First-principles data

Task: estimate the GGA-PBEsol result for MgZn₅Se₃Te₃ in P3m1, No. 156.
Answer: lowest ω_opt(Γ) (< 0 if imaginary) 22.95 cm^-1

Task: estimate the GGA-PBE result for TaNbRu2 in P4/mmm.
Answer: lowest ω_opt(Γ) (< 0 if imaginary) 103.5 cm^-1

Q: What does PET-OMat-S (machine-learned potential) give for Sc₂Ni₂N₃I₃ in P6̄m2, No. 187?
A: The lowest ω_opt(Γ) (< 0 if imaginary) is -251.2 cm^-1.

Task: estimate the MACE-MPA-0 (machine-learned potential) result for NiAs₂ in Fm3̄m, No. 225 (+1% [110] uniaxial strain).
Answer: lowest ω_opt(Γ) (< 0 if imaginary) 128.2 cm^-1

Task: estimate the PBE+D3(BJ) result for AlBNSb in P-6m2.
Answer: lowest ω_opt(Γ) (< 0 if imaginary) -265.5 cm^-1

Task: estimate the GGA-PBEsol result for BaPO₂I in Cmcm, No. 63.
Answer: lowest ω_opt(Γ) (< 0 if imaginary) -204.5 cm^-1

Task: estimate the GGA-PBE result for GaInO₃ in P6₃/mmc, No. 194.
Answer: lowest ω_opt(Γ) (< 0 if imaginary) 80.55 cm^-1, average high-frequency dielectric constant 4.657 and orientationally averaged refractive index in the long-wavelength limit 2.158

Task: estimate the GGA-PBEsol result for AgSn₂AsBr₂ in P6̄m2, No. 187.
Answer: lowest ω_opt(Γ) (< 0 if imaginary) 30.50 cm^-1

Task: estimate the PET-MAD-S 1.6 (machine-learned potential) result for Ta₃VO₁₀ in Pm, No. 6.
Answer: lowest ω_opt(Γ) (< 0 if imaginary) -160.5 cm^-1

Task: estimate the GGA-PBE result for Ti₃AlSi in Pm3̄m, No. 221.
Answer: lowest ω_opt(Γ) (< 0 if imaginary) -84.12 cm^-1

Q: What does r²SCAN give for WO₃ in Pm3̄m, No. 221 (-1% [110] uniaxial strain)?
A: The lowest ω_opt(Γ) (< 0 if imaginary) is -281.1 cm^-1.

Task: estimate the MACE-MPA-0 (machine-learned potential) result for B2 CoAl (+2% strain along [111], no Poisson relaxation).
Answer: lowest ω_opt(Γ) (< 0 if imaginary) 257.5 cm^-1

Q: What does GGA-PBEsol give for Y2PF3 in Cmmm (at 6 GPa) (remark: doubtful: two programs disagree under PBEsol)?
A: The lowest ω_opt(Γ) (< 0 if imaginary) is -99.07 cm^-1.

Q: What does GGA-PBEsol give for B4N3P in P3m1?
A: The lowest ω_opt(Γ) (< 0 if imaginary) is 216.6 cm^-1.

Q: What does r²SCAN give for NbP in I4₁md, No. 109 (+1% (001) biaxial strain, out-of-plane dimension fixed)?
A: The lowest ω_opt(Γ) (< 0 if imaginary) is 178.1 cm^-1.

Q: What does SevenNet-0 (machine-learned potential) give for LaLuCO in R3m, No. 160 (-1.5% [0001] uniaxial strain)?
A: The lowest ω_opt(Γ) (< 0 if imaginary) is 78.21 cm^-1.

Task: estimate the GGA-PBEsol result for Al3Sn in C2/m.
Answer: lowest ω_opt(Γ) (< 0 if imaginary) 16.39 cm^-1

Q: What does GGA-PBEsol give for an isolated sheet of TiTe₂?
A: The lowest ω_opt(Γ) (< 0 if imaginary) is 98.81 cm^-1.

Task: estimate the PET-OMat-S (machine-learned potential) result for HfNb₃ in P4/mmm, No. 123.
Answer: lowest ω_opt(Γ) (< 0 if imaginary) 86.28 cm^-1

Task: estimate the PET-OMat-S (machine-learned potential) result for Cu₃PS₂Se₂ in C2, No. 5.
Answer: lowest ω_opt(Γ) (< 0 if imaginary) 64.06 cm^-1

Task: estimate the MACE-MPA-0 (machine-learned potential) result for Ca₂AuScO₄ in P4/mmm, No. 123.
Answer: lowest ω_opt(Γ) (< 0 if imaginary) -155.2 cm^-1

Q: What does GGA-PBEsol give for AlCu in P4/mmm, No. 123 (under biaxial strain of +2% in the (110) plane)?
A: The lowest ω_opt(Γ) (< 0 if imaginary) is 203.9 cm^-1.

Task: estimate the PET-OMAD-S (machine-learned potential) result for an isolated sheet of InSbSeTe₂ (using the BiSbSeTe₂ cell parameters).
Answer: lowest ω_opt(Γ) (< 0 if imaginary) 33.42 cm^-1

Q: What does CHGNet 0.3.0 (machine-learned potential) give for cubic CsPbBr₃ (under +3.6% shear between [001] and [110]) (remark: doubtful: a reported test of magnetic order or of stability may not show what is said of it)?
A: The lowest ω_opt(Γ) (< 0 if imaginary) is -31.24 cm^-1.